Computed values

baddeleyite-type HfO₂, O–Nb defect pair (Oᵢ–Nb(Hf)), charge 0, spin 1/2, about C1 symmetry, nucleus: O with 3 Hf at 2.04 to 2.16 Å, 2.55 Å from the atom with the most spin by HSE (remark: this charge is never the stable one) => p-orbital spin population in the atom's PAW sphere 0.025 electrons
alpha-Al2O3 [R-3c], Cl on O's site next to Cl on O's site, charge +1, spin 1/2, about C1 symmetry, nucleus: O with 4 Al at 1.84 to 1.97 Å, 2.6 Å from the atom with the most spin by HSE (remark: this charge is never the stable one) => p-orbital spin population in the atom's PAW sphere 0.054 electrons
B1 MgO, vacancy–F defect pair (V(Mg)–F(O)), charge +2, spin 3/2, about C2v symmetry, nucleus: O with 5 Mg at 2.13 to 2.25 Å, 2.96 Å from the atom with the most spin by HSE (remark: HSE06, which gave the structure, may spread the hole too far) => p-orbital spin population in the atom's PAW sphere 0.607 electrons
alpha-quartz GeO₂ [P3₁21], N–N defect pair (N(O)–N(O)), charge +1, spin 1/2, about C1 symmetry, nucleus: O with 2 Ge at 1.72 to 1.75 Å, 3.66 Å from the atom with the most spin by HSE => p-orbital spin population in the atom's PAW sphere 0.007 electrons
monoclinic ZrO₂, Nb–Cl defect pair (Nb(Zr)–Cl(O)), charge 0, spin 1, on the O site with 3 Zr at a mean 2.09 Å, about C1 symmetry, nucleus: O with 2 Zr at 2.04 to 2.08 Å and 1 Nb at 2.16 Å, 2.16 Å from the atom with the most spin by HSE => p-orbital spin population in the atom's PAW sphere 0.008 electrons
hexagonal La2O3 [P-3m1], Zr on La's site next to a vacancy of O, charge +2, spin 1/2, on the O site with 4 La at a mean 2.39 Å, about C3v symmetry, nucleus: O with 6 La at 2.59 to 2.82 Å, 2.59 Å from the atom with the most spin, mean of 3 alike by HSE => p-orbital spin population in the atom's PAW sphere 0.004 electrons
antiferrodistortive SrTiO₃, Os on the Ti site (Os(Ti)), charge +2, spin 1, about C1 symmetry, nucleus: O with 1 Os at 1.96 Å, 1 Ti at 1.98 Å and 2 Sr at 2.74 to 2.75 Å, 1.96 Å from the atom with the most spin by HSE (remark: some of the distortion may be the host's own) => p-orbital spin population in the atom's PAW sphere 0.073 electrons
wurtzite ZnO, N–Li defect pair (N(O)–Li(Zn)), charge -1, spin 1/2, about C3v symmetry, nucleus: Li with 3 O at 1.92 Å and 1 N at 2.32 Å, part of the defect, 2.32 Å from the atom with the most spin by HSE => p-orbital spin population in the atom's PAW sphere 0.003 electrons
β-Ga₂O₃ [C2/m], Fe–F defect pair (Fe(Ga)–F(O)), charge +1, spin 5/2, on the O site with 3 Ga at a mean 1.91 Å and the Ga site with 6 O at a mean 2.00 Å, about C1 symmetry, nucleus: O with 2 Ga at 1.84 to 1.85 Å and 1 Fe at 1.93 Å, 1.93 Å from the atom with the most spin by HSE => p-orbital spin population in the atom's PAW sphere 0.096 electrons
hafnon (HfSiO₄), Ti–P defect pair (Ti(Hf)–P(Si)), charge -1, spin 1, about Cs symmetry, nucleus: O with 1 Si at 1.61 Å, 1 Hf at 2.13 Å and 1 Ti at 2.22 Å, 2.22 Å from the atom with the most spin by HSE => p-orbital spin population in the atom's PAW sphere -0.002 electrons
α-quartz SiO₂, Zr–F defect pair (Zr(Si)–F(O)), charge 0, spin 1/2, about C1 symmetry, nucleus: O with 2 Si at 1.62 Å, 3.36 Å from the atom with the most spin by HSE (remark: this charge is never the stable one) => p-orbital spin population in the atom's PAW sphere 0.020 electrons
cubic Y₂O₃ [Ia3̄], Hf–Al defect pair (Hf(Y)–Al(Y)), charge 0, spin 1/2, on the Y site with 6 O at a mean 2.28 Å and the Y site with 6 O at a mean 2.28 Å, about C1 symmetry, nucleus: O with 1 Hf at 2.08 Å and 3 Y at 2.27 to 2.33 Å, 4.16 Å from the atom with the most spin by HSE => p-orbital spin population in the atom's PAW sphere 0.009 electrons
2H-AlN, Zr–Ti defect pair (Zr(Al)–Ti(Al)), charge 0, spin 1, about Cs symmetry, nucleus: N with 2 Al at 1.83 Å, 1 Zr at 2.03 Å and 1 Ti at 2.10 Å, 2.1 Å from the atom with the most spin by HSE (remark: the ground state is unsure) => p-orbital spin population in the atom's PAW sphere 0.002 electrons